cubic AlSb(110) with a tetragonal HfH2(101) overlayer by r2SCAN+rVV10 (remark: this method failed a lab check: work of separation) => interface separation energy 1.21 J/m2
Cmc21 BaZnF4(010) on I-42d AgInS2(110) by r2SCAN+rVV10 => interface separation energy 0.64 J/m2, shortest nearest-neighbor distance across the interface 2.22 Å, dipole potential step across the interface -0.66 eV